Sr₃Pd₆As₄P₂ (Immm)
functional: r2SCAN meta-GGA
volume: 19.2 Å³/atom

Mg₈InGa₂ (P1̄)
functional: r2SCAN meta-GGA
nearest neighbours (Mg–Mg): 2.99 Å
nearest neighbours (Mg–Ga): 3.01 Å
nearest neighbours (Mg–In): 3.05 Å

Rb₂FeNpO₆ (Fm3̄m)
functional: r²SCAN+U
sizes of spin moments (with spin-orbit coupling, Fe): 4.00 μB

CsTl₂Sc₃F₁₂ (R3̄m)
functional: r²SCAN+SOC
valence spin splitting: 0.00 meV
valence spin splitting coefficient α: 0.00 eV Å
conduction spin splitting: 0.00 meV
conduction spin splitting coefficient α: 0.00 eV Å